Calculated properties

LAK on r2SCAN geometries predicts that a Ga atom (bonded to 4 O; 3.55 Å from the defect) at an O vacancy holding two H (charge +2; as one H on metal and a hydroxyl; the missing O was bonded to 2 In, 1 Ga and 1 Zn; nearest metals In at 2.0 Å, Zn at 2.1 Å, Ga at 2.3 Å, In at 2.8 Å and Zn at 3.2 Å) in amorphous-phase InGaZnO4 (remark: such values missed their lab check; a learned potential made the glass; the sign means little, as η is near 1) has a ⁷¹Ga quadrupolar coupling constant C_Q of 25.0 MHz.